LAK gives the neutral Sn_Ge defect (site 2 of 5) in SnGe5 (P3m1) (24-site supercell) a density of states within about 0.4 eV of the Fermi energy of 0.031 states/eV per atom. DFT (PBEsol) gives Pt substituting for Co in CoNiSi4 (R-3m) (1 in 4) a density of states within about 0.4 eV of the Fermi energy of 0.199 states/eV per atom. r2SCAN+D4 predicts that Cd2TeS (P4/mmm) has a density of states within about 0.4 eV of the Fermi energy of 0.153 states/eV per atom. DFT (PBEsol) gives KNaPbN2 (P-4m2) a density of states within about 0.4 eV of the Fermi energy of 0.320 states/eV per atom. DFT (PBEsol) predicts that LiInTa2N4 (I-4m2) has a density of states within about 0.4 eV of the Fermi energy of 0.270 states/eV per atom. DFT (PBE) gives MgHfB4 (Pmmm) a density of states within about 0.4 eV of the Fermi energy of 0.208 states/eV per atom. PBE+U gives a neutral Sn vacancy in α-Sn (Fd-3m) (32-atom cell) a density of states within about 0.4 eV of the Fermi energy of 0.351 states/eV per atom. DFT (PBE) gives a neutral Ta vacancy (site 1 of 2) in Ta3Nb2C5 (R-3m) (40-atom cell) a density of states within about 0.4 eV of the Fermi energy of 0.312 states/eV per atom. PBE+D3(BJ) predicts that Nb2W2SSe7 (Pm) (remark: doubtful) has a density of states within about 0.4 eV of the Fermi energy of 0.391 states/eV per atom. LAK gives TaNb2CN2 (P3m1) a density of states within about 0.4 eV of the Fermi energy of 0.377 states/eV per atom. DFT (PBEsol) gives Zr2NbMoN4 (Pmm2) a density of states within about 0.4 eV of the Fermi energy of 0.382 states/eV per atom. DFT (PBE) predicts that the W_Mo defect (site 3 of 3) in Ti3Mo3Al2C4 (P3m1) (on 1 of 12 sublattice sites) has a density of states within about 0.4 eV of the Fermi energy of 0.424 states/eV per atom. DFT (PBEsol) predicts that a 2D sheet of PdNb2Se6 has a density of states within about 0.4 eV of the Fermi energy of 0.224 states/eV per atom. rSCAN predicts that Sn substituting for Al (4-fold site) in a sheet of CuAl2S4 (1 in 8) has a density of states within about 0.4 eV of the Fermi energy of 0.345 states/eV per atom. DFT (PBE) predicts that Nb4TaC5 (Amm2) has a density of states within about 0.4 eV of the Fermi energy of 0.767 states/eV per atom. r2SCAN+rVV10 gives V2S3Se (P3m1) a density of states within about 0.4 eV of the Fermi energy of 0.232 states/eV per atom, a spin polarization around the Fermi energy of -21.56 % and a maximum local spin moment of 0.984 μB. DFT (PBEsol) predicts that the Li_Ni defect (site 1 of 6) in MnFe2Pt3Ni6 (Pmm2) (8.33% Li-doped) has a density of states within about 0.4 eV of the Fermi energy of 0.832 states/eV per atom, a spin polarization around the Fermi energy of -25.54 %, a total spin magnetic moment of the cell of 27.66 μB and a maximum local spin moment of 3.347 μB. DFT (PBEsol) predicts that Re substituting for Mo in HfMo2 (Fd-3m) (1 in 16) has a density of states within about 0.4 eV of the Fermi energy of 0.564 states/eV per atom. optB88-vdW gives a neutral Ta-on-Ti antisite (site 2 of 2) in TaTi3N4 (P-3m1) (32-atom cell) a density of states within about 0.4 eV of the Fermi energy of 0.639 states/eV per atom. When Al (Fm-3m) is measured, the shear modulus is 27 GPa (fcc), the Young's modulus is 70 GPa (bulk), the C11 is 107 GPa (fcc, single crystal), the C12 is 61.9 GPa and the C44 is 28.5 GPa (cubic, single crystal, 298 K). DFT (PBE) predicts that Al has a density of states within about 0.4 eV of the Fermi energy of 0.412 states/eV per atom, a G_Hill of 26.67 GPa, a Hill-averaged Young's modulus of 71.75 GPa, an elastic stiffness constant C11 of 105.6 GPa, an elastic stiffness constant C12 of 63.26 GPa and an elastic stiffness constant C44 of 31.11 GPa. DFT (r2SCAN) predicts that TaNbAl10 (P312) (remark: doubtful) has a density of states within about 0.4 eV of the Fermi energy of 0.455 states/eV per atom. DFT (PBEsol) gives a 2D sheet of HfTiV2O8 (remark: doubtful) a density of states within about 0.4 eV of the Fermi energy of 0.488 states/eV per atom and a spin polarization around the Fermi energy of 98.33 %. DFT (PBE) gives Nb4CN3 (Cmmm) a density of states within about 0.4 eV of the Fermi energy of 0.413 states/eV per atom. r2SCAN+rVV10 predicts that MoSi (P213) (remark: doubtful: the average over energy may be far from the value at the Fermi level itself, and can even change the other way) has a density of states within about 0.4 eV of the Fermi energy of 0.608 states/eV per atom.